Calculated properties

At the PET-OMAD-S (machine-learned potential) level, SrSbNO2 (Ima2) (remark: without LO-TO splitting) shows a top zone-centre optical mode of 833 cm^-1.
At the PET-OMAD-S (machine-learned potential) level, CdHgSTe (Pmm2) shows a formation energy per atom of -0.30 eV atom⁻¹.
According to vdW-DF, monoclinic SrMg2PAs (Cm, No. 8) has a V/N of 25.4 Å3/atom.
At the r²SCAN+D3(BJ) level, rhombohedral BaPbI (R-3m, No. 166) (+3% axial strain in the [11-20] direction) shows a V/N of 44.1 Å3/atom.
At the DFT (PBEsol) level, trigonal ZnCd2STe2 (P3m1, No. 156) (remark: without LO-TO splitting) shows a top zone-centre optical mode of 273 cm^-1.
Experiment gives PtI2 (phase not stated) a formation enthalpy of -16.7 kJ/mol (298 K). At the r²SCAN+SOC level, β-PtI2 (remark: doubtful: it includes the strain energy of another functional's geometry) shows a formation energy per atom of -0.32 eV atom⁻¹.
According to MACE-MPA-0 (machine-learned potential), monoclinic Li2ZnSnSeTe3 (Cm, No. 8) has a bulk modulus B0 of 28 GPa.
At the DFT (r2SCAN) level, hexagonal LaCd5 (P6/mmm, No. 191) shows a formation energy per atom of -0.27 eV atom⁻¹.